* monolayer SnSe in the SnS structure, zigzag strain: +4%, armchair axis: fixed, ions relaxed, initial structure: polar: PBEsol (remark: not checked against measurements; the polar form is unstable; another form is lower than the polar one) σ<sub>armchair</sub> (2D, tension positive) 0.83 N/m, zigzag-direction 2D stress (positive in tension) 1.81 N/m
* an SnS-type monolayer of SnS, at +4% strain along the armchair axis with the other axis held, relaxed from a polar start: PBEsol (remark: not checked against measurements) σ<sub>armchair</sub> (2D, tension positive) 0.87 N/m, zigzag-direction 2D stress (positive in tension) 0.74 N/m